With r2SCAN+rVV10, we obtain for HfCl4 adsorbed on a full inhibitor layer of tris(dimethylamino)(methyl)silane (bound by SiMe(NMe2)3 + H* → SiC5H15N2* + C2H7N; 1.4 per nm²) on amorphous SiO₂ surface bearing 4.1 OH groups per nm² (lateral cell area: 1.45 nm²) (remark: not checked against measurements; one patch of a glass that a learned potential made; the slab has a lower form) an adsorption energy for molecular (undissociated) adsorption, negative if favourable of -0.85 eV.